Calculated properties

Sc6N5 (C2/m), (110) surface, t_film = 13.6 Å / hybrid DFT (HSE06) / density of states within about 0.2 eV of the Fermi level 0.341 states/eV per atom
BaCaNi (P21/m) / PET-OMat-S (machine-learned potential) / lowest optical phonon at the zone centre (negative if imaginary) 48.70 cm⁻¹
Sr2PdIn2 (C2/m), (010) surface, 8.8 Å film / DFT (LDA) / density of states within about 0.2 eV of the Fermi level 0.687 states/eV per atom
orthorhombic perovskite cadmium metastannate, (100) surface, t_film = 8.4 Å / DFT (LDA) (remark: doubtful: it includes the strain energy of another functional's geometry) / surface energy 1.43 J/m2
PtPd2Au (C2/m), Li substituting for Au, 1 in 9 / DFT (r2SCAN) / lattice constant a 4.822 Å / lattice constant b 2.784 Å / lattice constant c 9.355 Å / mean distance from the doped site to its 12 nearest neighbours 2.774 Å / change in volume per atom -0.906 %
FeB-type zirconium monosilicide, (110) surface, t_film = 5.0 Å / SG4 / calculated band gap 0.00 eV; vs experiment: bulk ZrSi (B27, Pnma): band gap = 0 eV (metallic, no gap)
ordered In0.75Al0.25P0.5As0.5 (C2) / hybrid DFT (HSE06) / calculated widest gap near the Fermi level 1.479 eV / calculated gap between filled and empty levels 1.479 eV
MgTiN2 (R-3m) / HISS / calculated smallest direct gap 3.164 eV
Ga2O3 (Pbcn) / vdW-DF-cx (remark: doubtful: it includes the strain energy of another functional's geometry) / formation energy -1.96 eV/atom; vs experiment: Ga2O3 (C2/m): formation enthalpy = -1083.5 kJ/mol (298 K)
vacancy-ordered double perovskite rubidium hexabromotitanate(IV), Sb_Ti, sublattice concentration 1/4 / DFT (PBEsol) (remark: doubtful) / calculated widest gap near the Fermi level 0.626 eV
Ta4C2N (R-3m), (11-20) surface, t_film = 4.7 Å / DFT (r2SCAN) / density of states within about 0.2 eV of the Fermi level 0.536 states/eV per atom
MoPt3Cu2 (P4/mmm), (101) surface, t_film = 10.7 Å / vdW-DF / density of states within about 0.2 eV of the Fermi level 0.674 states/eV per atom
Ca5Au4In (P4/mmm), (101) surface, t_film = 10.5 Å / HSE12s (remark: doubtful: it includes the strain energy of another functional's geometry) / surface energy 0.85 J/m2
InSb-IV (Cmcm), Mn substituting for In (site 2 of 2), 1 in 12 / MACE-MPA-0 (machine-learned potential) / substitution energy 0.78 eV
Zr2CoGa3, (10-10)-oriented film, roughly 9 angstroms thick, using the ordered phase's crystallographic axes, outermost gallium atoms replaced by aluminum / DFT (PBEsol) / work function 3.77 eV
Ta3V3O13 (Cm), S substituting for O (site 12 of 13), 1 in 26 / hybrid DFT (HSE06) / lattice constant a 12.71 Å / lattice constant b 3.889 Å / lattice constant c 10.20 Å / mean distance from the doped site to its 3 nearest neighbours 2.429 Å / change in volume per atom 1.607 %
NbMo5CN5 (Pm) / hybrid DFT (HSE06) / volume 10.0 Å³/atom
GeSi10C (P3m1), Ga_Si (site 2 of 10), sublattice concentration 1/40 / hybrid DFT (HSE06) (remark: doubtful) / net spin moment of the cell 0.500 μB / largest spin moment on one atom 0.023 μB
magnesium tin nitride (I-42d), (110) surface, t_film = 3.4 Å / hybrid DFT (HSE06) / mean distance to the nearest neighbour 1.937 Å / distance between the film's outermost nuclei 1.822 Å / shortest distance between two atoms 1.922 Å
SrPd2GeP (I4mm) / SG4 / density of states within about 0.4 eV of the Fermi level 0.494 states/eV per atom
Mn4Pd5Ag (P4/mmm) / DFT (LDA) (remark: not the ground state; doubtful: it includes the strain energy of another functional's geometry) / formation energy 0.08 eV/atom
CsKNa2Se2 (P4mm) / DFT (r2SCAN) / calculated band gap 2.53 eV
NbMoAl2 (P4mm) / hybrid DFT (HSE06) / calculated band gap 0.00 eV
Co3Pt2Al (P4/mmm) / PBEsol+DMFT / largest lasting moment of a d shell in the paramagnet 1.511 μB / largest instantaneous moment of a d shell 1.886 μB / mass enhancement of the quasiparticles 2.734
GeSiO4 (P21/c) / DFT (r2SCAN) / formation energy -2.37 eV/atom
NiTeO4 (P-1), neutral O vacancy (next to 2 Ni and 1 Te), 36-atom cell / HLE17 / net spin moment of the cell 2.002 μB / largest spin moment on one atom 1.603 μB
ordered Hg0.5Zn0.5Se0.75Te0.25 (P-4m2), H_i^{0}, pure-element reservoirs, 32-atom supercell / DFT (LDA) (remark: doubtful: it includes the strain energy of another functional's geometry) / formation energy 1.03 eV
Pt3Au (Pm-3m) / DFT (PBEsol) / elastic Debye temperature 235.1 K
La2AgAl7 (P-4m2), Zn_Al (site 2 of 5), sublattice concentration 1/28 / DFT (r2SCAN) / substitution energy -0.26 eV
Ba8Au2P (C2/m) / MACE-MPA-0 (machine-learned potential) / volume 49.9 Å³/atom
Rb2AgCoCl6 (Fm-3m), Vac_Ag^{0}, simulation box of 40 atoms / DFT (PBEsol) / calculated gap between filled and empty levels 0.000 eV
Cd5HgS2Se4 (P3), Ag_Cd (next to 1 S and 3 Se), sublattice concentration 1/15 / BEEF-vdW (remark: doubtful) / net spin moment of the cell 0.499 μB / largest spin moment on one atom 0.061 μB